Crystal & Space group & Case & Theory & Remark & Result \\
\hline
Si(100)-(2×1), with one Cl on each dimer atom & - & etch step (*Si)2SiCl2 → the surface without it + SiCl2(g) (SiCl2 leaving; once the site has reacted with 1 Cl2), 1.18 nm² cell & transition-state theory on r2SCAN+rVV10 & this method missed its lab check on barriers; includes the strain of a crowded layer; the products lie above the transition state & log10 of the rate constant of crossing the barrier in s⁻¹ (25 °C) -10.1; log10 of the rate constant of crossing the barrier in s⁻¹ (250 °C) 0.4; log10 of the rate constant of crossing the barrier in s⁻¹ (600 °C) 5.9 \\
reaction CH2CHCH* + O* → CHCHCH* + OH* on the Mo(110) surface & - & - & rev-vdW-DF2 & - & C-H distance in the transition state (breaking bond) 1.51 Å; H-O distance in the transition state (forming bond) 1.21 Å; magnitude of the transition state's imaginary frequency (rigid slab) 1342 cm-1; net Bader charge on the adsorbate in the transition state -1.92 e; zero-point correction to the forward barrier -0.10 eV \\
aluminium arsenide & - & zinc-on-aluminum substitution (Zn(Al)), defect charge -1, concentration 1e20 cm⁻³, carrier-phonon scattering not included & HSE06 (partly with r2SCAN force constants) + T-matrix and Boltzmann transport & the same calculation in r2SCAN missed its lab check on dopants that give free carriers & mean phonon-defect scattering rate from the mass change alone (0.5 THz) 0.0042 ns⁻¹; mean phonon-defect scattering rate from the mass change alone (1 THz) 0.082 ns⁻¹; mean phonon-defect scattering rate from the mass change alone (1.5 THz) 0.60 ns⁻¹; mean phonon-defect scattering rate from the mass change alone (2 THz) 3.7 ns⁻¹; mean phonon-defect scattering rate from the mass change alone (3 THz) 20 ns⁻¹; mean phonon-defect scattering rate from the mass change alone (4 THz) 12 ns⁻¹ \\
gas-phase reaction cyclo[C(CHCH2)CHCHCHCHCH] → cyclo[C(CCH2)CHCHCHCHCH] + H & - & - & a collision-limit estimate on PBE0-D3(BJ) with Lindemann falloff & not checked against measurements & log10 of an upper bound on the rate constant in s⁻¹ (300 °C, in 100 Pa of N2) -20.5 \\
reduced-density amorphous InGaZnO4 (ρ = 4.75 g cm⁻³) & - & Zn atom (neighbours O at 1.85, 1.89 and 1.90 Å; nearest metal Ga at 2.88 Å; 2.46 Å from the defect) at an O vacancy (charge +2; the missing O was bonded to 1 In, 1 Ga and 1 Zn; nearest metals In at 2.4 Å, Zn at 2.5 Å, Ga at 3.0 Å, Ga at 3.4 Å and Zn at 3.8 Å) & r²SCAN & such values missed their lab check; a learned potential made the glass; includes a lasting rearrangement of the glass & quadrupole coupling C_Q of ⁶⁷Zn 53.5 MHz; field-gradient asymmetry η 0.16 \\
O vacancy with added H near the amorphous HfO2/amorphous In3GaZn2O8 interface & - & 5.1 Å into the a-HfO2 from interface 1 & HSE06 & one site in one model; shallow levels aren't counted; the passivant doesn't stay bonded at the defect & stable charge across the gap of amorphous In3GaZn2O8 3 e \\
H-doped ZnO (P63mc, 2.78% of O sites substituted, 1.2×10²¹ cm⁻³) & - & neutral dopants in a periodic supercell, lattice constants fixed at the undoped r2SCAN values, 3m site symmetry, without SOC & HSE06 on r2SCAN geometries & not checked against measurements; another form is close in energy, and other methods may prefer it & Fermi level above the conduction band edge 0.983 eV \\
a-SiO2 with a surface OH coverage of 4.1 per nm² & - & reaction [C4H9O3P]H* + Hf(NEtMe)4 → [C4H9O3P]Hf(NEtMe)3* + HNEtMe (Hf(NEtMe)4 = tetrakis(ethylmethylamido)hafnium) at a full inhibitor layer of butylphosphonic acid (bound by BuPO3H2 + OH* → PC4H10O3* + H2O; 3.4 per nm²), less one molecule per cell,, A = 1.45 nm², P = 10 Pa & transition-state theory on r2SCAN+rVV10 & not checked against measurements; a chelated product may be lower; an upper limit; one patch of a glass that a learned potential made; the slab has a lower form; with estimated vibrations & log10 of the net rate per site in s⁻¹, ignoring competing reactions (150 °C) 4.1; log10 of the net rate per site in s⁻¹, ignoring competing reactions (250 °C) 4.1; log10 of the net rate per site in s⁻¹, ignoring competing reactions (350 °C) 4.0 \\
CH2C(O)CHC(C)O* → CH2C(CH)O* + CCO* on Ru(0001) & - & - & harmonic transition-state theory on optB88-vdW//rev-vdW-DF2 & the same calculation in rev-vdW-DF2 missed its lab check on barriers & log10 of the forward rate constant in s⁻¹ (200 °C) 5.2; log10 of the forward rate constant in s⁻¹ (300 °C) 6.8; log10 of the forward rate constant in s⁻¹ (400 °C) 8.0; log10 of the backward rate constant in s⁻¹ (300 °C, per site at unit coverages) 5.4 \\
Ge(100)-2×1 with the dangling bond of every dimer atom saturated by one Br & - & etch step (*Ge)2GeBr2 → the surface without it + GeBr2(g) (GeBr2 leaving; once the site has reacted with 1 Br2), A_cell = 1.28 nm² & r2SCAN+rVV10 & includes the strain of a crowded layer & change in the cell's outward dipole (after the step, with any gaseous product gone, from the surface before the step) -0.02 e Å \\
CH2 on an otherwise clean Cu(111) surface & - & non-dissociative adsorption, θ = 1.14 nm⁻² & r2SCAN+rVV10 & - & net Bader charge on the adsorbate -0.53 e; work function change on adsorption -0.21 eV; magnitude of the adsorbate's Hirshfeld spin moment 0.00 μB \\
Al in place of Ga with additional F near the interface of amorphous SiO2 atop amorphous InGaZnO4 in model 2 & - & 2.3 Å into the a-InGaZnO4 from interface 1 & TASK & one site in one model; a metastable level in HSE06; the glass itself may hold the carrier; the passivant doesn't stay bonded at the defect; includes a wider rearrangement of the stack; its depth differs with its charge; the same calculation in HSE06 missed its lab check & transition level above valence band of amorphous InGaZnO4 (+1/0) 0.85 eV \\
TlCu2S2 & I4/mmm & r2SCAN-optimized geometry & PBEsol & - & ballistic conductance per area (across the (001) plane) 0.195 ×10¹⁵ S/m²; ballistic conductance per area (across the (100) plane) 0.427 ×10¹⁵ S/m²; ballistic conductance per area (across the (110) plane) 0.416 ×10¹⁵ S/m²; ballistic conductance per area (across the (101) plane) 0.415 ×10¹⁵ S/m²; ballistic conductance per area (across the (111) plane) 0.413 ×10¹⁵ S/m² \\
ordered Hf0.5Zr0.5O2 & Pc & defect pair of the oxygen self-interstitial and the oxygen self-interstitial (O(i)–O(i)), polar orthorhombic, layer-by-layer Hf/Zr ordering on (001), defect charge -1, total spin 1/2, defect point group ≈ C1 & PBEsol on HSE06 geometries & this charge is never the stable one & net spin on all the Hf atoms 0.02 electrons; net spin on all the O atoms 1.00 electrons; net spin on all the Zr atoms -0.01 electrons \\
wurtzite Al0.75Sc0.25N with Mg on 8.33% of the cation sites and Hf on 8.33% of the cation sites & - & stress-free, one quasi-random Al28Sc12Hf4Mg4N48 cell & r²SCAN & the same calculation in r2SCAN+rVV10 missed its lab check & electromechanical coupling kt² 22.6 % \\
clean Pt(111) & - & reaction MoCp2H2 → C10H11Mo* + H* (by C-H scission; MoCp2H2 = bis(cyclopentadienyl)dihydridomolybdenum), A = 1.07 nm², P = 10 Pa & transition-state theory on rev-vdW-DF2//r2SCAN+rVV10 & this method missed its lab check on sticking probabilities; assumes that the H is carried off; its electronic state is in doubt; the adsorbed molecule has a nearly broken bond; with estimated vibrations & log10 of the net rate per site in s⁻¹, ignoring competing reactions (150 °C) 4.2; log10 of the net rate per site in s⁻¹, ignoring competing reactions (250 °C) 4.2; log10 of the net rate per site in s⁻¹, ignoring competing reactions (350 °C) 4.1; log10 of the net rate per site in s⁻¹, ignoring competing reactions (450 °C) 4.1 \\
HF(ads) on a-Al2O3, OH site density 7.2 /nm² & - & non-dissociative adsorption, θ = 0.90 nm⁻² & RPA+rSE@PBEsol//r2SCAN+rVV10 & not checked against measurements; one small patch, and a learned potential made the glass; the surface is metastable, as it has a lower form; at best metastable, as a reacted form is lower in r2SCAN+rVV10 & adsorption energy (negative if bound) -0.86 eV \\
clean (100)-oriented TiN surface & - & C atom (bonded to H, O and C, and to Ti of the surface) of intact adsorbed butanal, adsorbed at a surface density of 0.86 × 10¹⁴ per cm² & r2SCAN+rVV10 & - & bond length C-H 1.11 Å; bond length C-O 1.43 Å; bond length C-C 1.52 Å; bond length C-Ti (to the surface) 2.26 Å; height above the adsorbate-free surface's top heavy atom 2.1 Å \\
CH2CHC/NiSi(010) (Ni/Si-terminated, axis convention b < a < c) & - & - & r2SCAN+rVV10//rev-vdW-DF2 & the same calculation in rev-vdW-DF2 missed its lab check & formation energy (against CH4(g) and H2(g)) 2.58 eV \\
surface-bound CH4 on (210)-oriented TiSi (silicon termination, axial lengths b < c < a) & - & - & rev-vdW-DF2 & this method missed its lab check & adsorption energy (negative if bound) -0.25 eV \\
a-HfO2 with a surface OH coverage of 6.7 per nm² & - & reaction O-H* + HfCp(OMe)3 → O-Hf(C5H5)(OMe)2* + MeOH (HfCp(OMe)3 = (cyclopentadienyl)trimethoxohafnium) at a full inhibitor layer of bis(dimethylamino)dimethylsilane (bound by SiMe2(NMe2)2 + H* → SiC4H12N* + C2H7N; 1.7 per nm²), A = 1.19 nm², P = 10 Pa & transition-state theory on HSE06-D3(BJ)//r2SCAN+rVV10 & not checked against measurements; from a constrained structure, not a true saddle; includes a rearrangement of the surface; one patch of a glass that a learned potential made; the top may be a constrained point on the way into the layer; with estimated vibrations & log10 of the rate constant of the reaction from the adsorbed state in s⁻¹ (250 °C) -0.6 \\
clean (110)-oriented RuAl surface & - & surface Ru atom (bonded to 6 Al and 4 Ru, and to F of the adsorbate; 0.1 Å above the adsorbate-free surface's top heavy atom) beside reacted SiMe3F (split into C2H6FSi (on Ru) and CH3 (on Ru)), adsorbed at a surface density of 1.00 × 10¹⁴ per cm² & r2SCAN ΔSCF on r2SCAN+rVV10 geometries & its lab check passed, but had no case like this; other products may be lower & core-level Ru 3d5/2 binding-energy shift (relative to the substrate's own line) 0.06 eV; initial-state part of the Ru 3d5/2 shift (relative to the substrate's own line) 0.17 eV; final-state (screening) part of the Ru 3d5/2 shift (relative to the substrate's own line) -0.11 eV \\
the second intermediate in the aqueous cleavage of the Hf-O bond of Hf(OH)3-OSi(OH)3 (a cluster model of a silicate of Hf) by HF2⁻ & - & 3 further explicit waters, etchant at 1 mol/L, a path on which the metal first binds the new group; at this point: with the bond whole and a new group other than water on the metal & ωB97M-V/SMD//B3LYP-D4 & - & Hf-O Wiberg bond order (bond to the leaving group) 0.69; intrinsic atomic orbital charge on the central Hf 1.77 e; intrinsic atomic orbital charge on the leaving O -0.99 e \\
asymmetric 73° grain boundary (1 0 -1)/(2 -1 -9) in D023 Al3Zr & - & - & r²SCAN & - & radius of the largest interstitial hole, to the nearest nucleus 2.43 Å \\